{"formula": "sapphire (Al₂O₃)", "case": "Al-site Ca next to Al-site Zn, charge -1, spin 1/2, about C1 symmetry", "xc": "PBEsol on HSE06 geometries", "net unpaired spin on all aluminum atoms combined [electrons]": -0.01, "net unpaired spin on all calcium atoms combined [electrons]": 0.01, "net unpaired spin on all oxygen atoms combined [electrons]": 0.95, "net unpaired spin on all zinc atoms combined [electrons]": 0.04}
{"formula": "zinc-blende GaP", "sg": "F-43m", "case": "interstitial As, charge -1", "xc": "GGA-PBEsol", "remark": "from a small supercell, whose images affect the defect strongly", "on-site spring constant k_min of arsenic in the most compliant direction [eV/Å²]": 6.4, "intermediate principal value of the onsite force-constant tensor Φii of the arsenic atom [eV/Å²]": 10.3, "on-site spring constant k_max of arsenic in the direction of greatest stiffness [eV/Å²]": 16.1}
{"formula": "amorphous In-Ga-Zn oxide (In:Ga:Zn = 5:1:3)", "case": "In atom (neighbours O at 2.07, 2.09, 2.14 and 2.24 Å; H at 1.80 Å; nearest metal Zn at 2.92 Å; 1.8 Å from the defect) at interstitial H (charge -1; as H on metal; nearest metals In at 1.8 Å, In at 1.9 Å, Zn at 2.8 Å, Ga at 2.9 Å and Zn at 3.2 Å)", "xc": "LAK on r2SCAN geometries", "remark": "such values missed their lab check, which had only other elements; a learned potential made the glass; usually not the lowest form at this charge", "¹¹⁵In NMR quadrupolar coupling parameter C_Q [MHz]": -185, "electric-field-gradient (EFG) asymmetry η": 0.11}
{"formula": "reaction Al(C₂H₅)₃* → Al(C₂H₅)₂* + C₂H₅* on Al-terminated Al₃Ta(110) precovered with 2.9 N(CH₃)₂ per nm²", "case": "1.4 nm² cell", "xc": "harmonic transition-state theory on rev-vdW-DF2", "remark": "this method missed its lab check on clean surfaces' barriers; it may split as it lands; the layer rearranges into a higher form than its reference, and a lower one may exist; may be too fast, as any rise to the separated fragments isn't counted", "log10 of the forward rate coefficient in s⁻¹ at 200 °C": 8.5, "log10 of the forward rate coefficient in s⁻¹ at 300 °C": 8.8, "log10 of the forward rate coefficient in s⁻¹ at 400 °C": 9.0}
{"formula": "alpha-quartz GeO₂", "sg": "No. 152", "case": "Ge vacancy defect next to interstitial H, charge -1, C1 symmetry, local vibrational mode: the 2nd highest of 5, a bend or wag of H across its bond to O", "xc": "RPBE at r2SCAN's lattice", "ω_harm (72-site cell, 1 k-point) [1/cm]": 1229}
{"formula": "bare (110) face of GaAs", "case": "Cl atom (bonded to B; Cl-B 1.90 Å; one of 2 alike) of intact adsorbed BCl3, coverage 0.74 per nm²", "xc": "r2SCAN ΔSCF on r2SCAN+rVV10 geometries", "remark": "not checked against measurements", "Cl 2p3/2 core-electron binding energy shift (ΔCEBE) relative to Cl bound to B in an isolated BCl₃ molecule [eV]": -2.61, "Cl 2p3/2 BE shift, initial-state part (reference: Cl bonded to B in gas-phase BCl₃) [eV]": -0.22, "final-state contribution to the Cl 2p3/2 core-level shift relative to Cl bonded to B in gas-phase BCl₃ [eV]": -2.39}
{"formula": "pristine Mo(110)", "case": "band of the C-H stretch of CH3 bonded to three Mo (one mode per cell) at the reacting site after the step OMe* → O* + CH3* (earlier: OMe is adsorbed alone), 1.1 nm² cell", "xc": "r2SCAN+rVV10", "remark": "not checked against measurements; the product may have lower forms", "IIR per cell (E ⊥ surface) [km/mol]": 0.0}
{"formula": "single Ag adatom at a type-A step edge (square microfacet) of Ni(111)", "xc": "transition-state theory on r2SCAN+rVV10 with RPBE's prefactor", "remark": "this method missed its lab check on barriers; only a scale, as the barrier is under 3 kT", "terrace diffusion hop rate per path at 25 °C [s⁻¹]": 1.1e+11, "terrace diffusion hop rate per path at 100 °C [s⁻¹]": 1.7e+11, "terrace diffusion hop rate per path at 250 °C [s⁻¹]": 2.9e+11, "terrace diffusion hop rate per path at 400 °C [s⁻¹]": 3.8e+11}
{"formula": "low-cristobalite SiO₂(101) (single-silanol coverage: 4.9 nm⁻²)", "case": "band of the Si-O stretch of OH bonded to Si (mixed with the motion of the slab's own bonds; the higher in wavenumber of 2 such; 3 modes per cell) at the reacting site before the step O-Hf(C5H5)2Cl* + H2O → O-Hf(C5H5)2(OH)* + HCl (earlier: HfCp2Cl2 binds at O-H and loses Cl as HCl), 1.6 nm² cell", "xc": "rev-vdW-DF2", "remark": "not checked against measurements", "IIR per cell (E ⊥ surface) [km/mol]": 78}
{"formula": "a-Ga-Zn-O (cation ratio Ga:Zn = 1:1)", "case": "O atom (bonded to 4 Zn; 3.50 Å from the defect) at interstitial H (charge -1; as a hydroxyl; nearest metals Zn at 2.6 Å, Ga at 2.6 Å, Zn at 2.7 Å, Zn at 2.8 Å and Ga at 2.9 Å)", "xc": "LAK on r2SCAN geometries", "remark": "such values missed their lab check; a learned potential made the glass; metals trap two of the electrons", "electric quadrupole coupling constant C_Q of the O-17 nucleus [MHz]": -0.61}
{"formula": "clean iridium (111) surface", "case": "ordered monolayer of the carboxylic acid C12H25NO2 (R-COOH → RCOO* + ½ H2, R = 11-aminoundecyl), 3.93 molecules per nm², 1 per cell", "xc": "optB88-vdW on rev-vdW-DF2 geometries", "remark": "not checked against measurements; a thicker slab probably binds a little more strongly", "per-molecule reaction energy ΔEr (from the uncoated surface and gaseous reactant, ΔEr < 0 favorable) [eV]": -2.14}
{"formula": "hydroxylated cubic bixbyite Y₂O₃(111) (3.1 bridging OH/nm²)", "case": "surface Y atom (bonded to 5 O, and to S of the adsorbate; 1.5 Å below the adsorbate-free surface's top heavy atom) beside reacted EtSH (split into C2H5S (on Y) and H (on O)), coverage 0.52 per nm²", "xc": "HSE06 ΔSCF on r2SCAN+rVV10 geometries", "remark": "its lab check passed, but had no case like this; its calibration, in a metal, may not carry over; other products may be lower; less sure for a transition metal in a compound", "EB(Y 3d5/2) (adsorbate-free surface E_vac = 0, calibrated to one experimental line) [eV]": 160.33}
{"formula": "rhombohedral perovskite LaAlO₃", "case": "Al-site vanadium", "xc": "r²SCAN", "r_min(V–O), charge state q = +2 [Å]": 1.87, "off-centre displacement of the V atom at charge +2 [Å]": 0.01, "r_min(V–O), charge state q = +1 [Å]": 1.88, "off-centre displacement of the V atom at charge +1 [Å]": 0.00, "r_min(V–O), charge state q = 0 [Å]": 1.97, "off-centre displacement of the V atom at charge 0 [Å]": 0.00}
{"formula": "Al-terminated NiAl(100) surface with one Al atom at 5.7 Å depth replaced by Ag", "xc": "RPBE on rescaled rev-vdW-DF2 geometries", "remark": "the same calculation in rev-vdW-DF2 missed its lab check on pure metals; the clean slab may be magnetic", "reaction energy ΔE for host + Ag(s) → Ag-substituted host + Al(s) [eV]": 1.74}
{"formula": "intermediate (INT) along the aqueous-phase pathway for Ti–O bond breaking by F⁻ in the Ti(OH)₃-OTi(OH)₃ cluster model of TiO₂", "case": "6 further explicit waters, etchant at 1 mol/L, a path on which the metal first binds the new group; at this point: with the bond whole and a new group other than water on the metal", "xc": "B3LYP-D4/C-PCM", "Ti–O distance to the leaving group [Å]": 1.765, "internuclear separation R(Ti–F) of the new bond [Å]": 1.850, "angle between the newly bound group and the leaving group at the reaction center [degrees]": 101}
{"formula": "amorphous In-Mg-Zn-O (In:Mg:Zn = 3:1:2)", "xc": "HSE", "remark": "a learned potential made the glass; not checked against measurements", "In share of the HOMO [%]": 3, "Mg share of the HOMO [%]": 1, "Zn share of the HOMO [%]": 9, "O share of the HOMO [%]": 87}
{"formula": "GaN", "case": "Ga-site Mg next to a N vacancy defect, net spin 1 μB at charge +1 and 0 μB at charge 0", "xc": "DD-r2SCAN + one-dimensional multiphonon theory with HSE06 coupling", "remark": "one charge is never the lowest (negative U); from an extrapolated curve; such values missed their lab check badly, and real capture can be far faster", "direct multiphonon-emission cross section for valence-band hole capture at 300 K, q = 0 [cm²]": 3.7e-15}
{"formula": "bare β-Ga2O3(010)", "case": "C atom (in CH3AlCl; bonded to 3 H and Al) of reacted AlMe2Cl (split into CH3AlCl (on Ga and O) and CH3 (on Ga)), coverage 0.73 per nm²", "xc": "HSE06 ΔSCF on r2SCAN+rVV10 geometries", "remark": "its lab check passed, but had no case like this; the surface is metastable, as it has a lower form; other products may be lower", "EB(C 1s) (adsorbate-free surface E_vac = 0, calibrated to one experimental line) [eV]": 289.34}
{"formula": "gaseous FeOF2", "case": "name: difluorooxoiron", "xc": "G0W0@ωB97X-D3(BJ)//ωB97X-D3(BJ)", "remark": "not checked against measurements", "IE of occupied level 19, numbered from the top with degenerate levels merged [eV]": 36.3}
{"formula": "(1̄11) surface of monoclinic ZrO₂, bare at first, then loaded with 5.3 HCl per nm²", "case": "reaction HCl(g) → HCl(surface, split or whole), 1.33 nm² cell", "xc": "RPBE//r2SCAN+rVV10", "remark": "not checked against measurements; a rebuilt layer, which a real surface needn't reach", "interval-averaged reaction energy (coverage from 3.0/nm² to the current coverage) [eV]": -0.59}
{"formula": "C₂H₅* → CH₃* + CH₂* on Co/Si-terminated CoSi₂(110)", "xc": "rev-vdW-DF2", "dTS(C–C) of the breaking bond [Å]": 2.07, "imaginary frequency of the transition state (magnitude, rigid slab) [1/cm]": 485, "net charge on the adsorbate at the saddle point (Bader partitioning) [e]": -0.76, "ZPE correction to Ea,fwd [eV]": -0.09}
{"formula": "the second intermediate in the aqueous cleavage of the Si-O bond of Si(C(CH3)3)(OH)2-OSiH3 (a cluster model of a low-k film or a silane's monolayer) by HF with H3O⁺", "case": "3 further explicit waters, etchant at 1 mol/L, its parts already together, associative path; at this point: adduct", "xc": "B3LYP-D4/C-PCM", "Si–O distance to the leaving group [Å]": 1.991, "internuclear separation R(Si–F) of the new bond [Å]": 1.682, "angle between the newly bound group and the leaving group at the reaction center [degrees]": 166}
{"formula": "all-amorphous HfO₂-on-Al₂O₃ stack", "case": "O atom (bonded to 3 Al at 1.79 to 1.89 Å; 7.6 Å from the defect's centre; 2.8 Å into the amorphous Al2O3 from the interface) at interstitial H (charge -1; 2.3 Å into the amorphous HfO2 from the interface) in a stack", "xc": "HSE", "remark": "one small model of the interface", "q_IAO(O) in the ground state [e]": -0.89}
{"formula": "a-In-Ga-O (cation ratio In:Ga = 1:5)", "case": "O atom (neighbours Ga at 1.83 Å (which has 4 O), Ga at 1.86 Å (4 O), Ga at 1.93 Å (4 O); 2.45 Å from the defect) at interstitial H (charge -1; as H on metal; nearest metals Ga at 1.7 Å, Ga at 1.8 Å, Ga at 2.7 Å, Ga at 3.2 Å and Ga at 3.2 Å)", "xc": "HSE06 ΔSCF on r2SCAN geometries", "remark": "not checked against measurements; a learned potential made the glass; usually not the lowest form at this charge; without the cell's charged background, about 0.2 eV higher per unit of positive charge", "O 1s XPS binding energy shift vs. the mean over O atoms in the defect-free film [eV]": 0.13}